Calculated properties

Task: estimate the r²SCAN+rVV10 result for CaGa<sub>4</sub>O<sub>7</sub> in C2/c.
Answer: electrons' distance to the next band at their edge 2.98 eV, holes' least distance to the next band, among the states near their edge 0.23 eV, hole mass in the lightest direction 1.00 mₑ, distance from the holes' edge to the other spin's 0.00 eV and holes' distance to the next band at their edge 0.31 eV

Q: What does r²SCAN+rVV10 give for disodium molybdate (Na<sub>2</sub>MoO<sub>4</sub>) in Fd-3m?
A: The electrons' distance to the next band at their edge is 0.14 eV, the holes' least distance to the next band, among the states near their edge is 0.00 eV, the hole mass in the lightest direction is 7.88 mₑ, the hole mass in the heaviest direction is 7.88 mₑ, the distance from the holes' edge to the other spin's is 0.00 eV and the holes' distance to the next band at their edge is 0.00 eV.

Task: estimate the r²SCAN+rVV10 result for pyroxene-type BiGaO<sub>3</sub>.
Answer: electrons' distance to the next band at their edge 1.86 eV, holes' least distance to the next band, among the states near their edge 0.09 eV, hole mass in the lightest direction 1.32 mₑ, hole mass in the heaviest direction 1.91 mₑ, distance from the holes' edge to the other spin's 0.00 eV and holes' distance to the next band at their edge 0.55 eV

Q: What does r²SCAN+rVV10 give for MgSbO2Cl in P21/m?
A: The electrons' distance to the next band at their edge is 1.13 eV, the holes' least distance to the next band, among the states near their edge is 0.22 eV, the hole mass in the lightest direction is 0.67 mₑ, the hole mass in the heaviest direction is 5.35 mₑ, the distance from the holes' edge to the other spin's is 0.00 eV and the holes' distance to the next band at their edge is 0.60 eV.

Q: What does r2SCAN give for double perovskite Ba<sub>2</sub>YSbO<sub>6</sub>?
A: The electrons' distance to the next band at their edge is 0.51 eV, the holes' least distance to the next band, among the states near their edge is 0.00 eV, the hole mass in the lightest direction is 2.19 mₑ, the hole mass in the heaviest direction is 2.19 mₑ, the distance from the holes' edge to the other spin's is 0.00 eV and the holes' distance to the next band at their edge is 0.00 eV.

Task: estimate the r²SCAN+rVV10 result for Dy<sub>3</sub>BiO<sub>3</sub> in C2/m.
Answer: electrons' distance to the next band at their edge 0.51 eV, holes' least distance to the next band, among the states near their edge 0.07 eV, hole mass in the lightest direction 0.10 mₑ, hole mass in the heaviest direction 7.38 mₑ, distance from the holes' edge to the other spin's 0.00 eV and holes' distance to the next band at their edge 0.25 eV

Task: estimate the r²SCAN+rVV10 result for Sc<sub>2</sub>Ti<sub>2</sub>O<sub>7</sub> in Fd-3m.
Answer: electrons' distance to the next band at their edge 0.37 eV, holes' least distance to the next band, among the states near their edge 0.00 eV, hole mass in the lightest direction 1.15 mₑ, hole mass in the heaviest direction 1.15 mₑ, distance from the holes' edge to the other spin's 0.00 eV and holes' distance to the next band at their edge 0.00 eV

Q: What does r2SCAN give for Sr<sub>3</sub>In<sub>2</sub>O<sub>6</sub> in I4/mmm?
A: The electrons' distance to the next band at their edge is 2.08 eV, the holes' least distance to the next band, among the states near their edge is 0.05 eV, the hole mass in the lightest direction is 0.62 mₑ, the distance from the holes' edge to the other spin's is 0.00 eV and the holes' distance to the next band at their edge is 0.05 eV.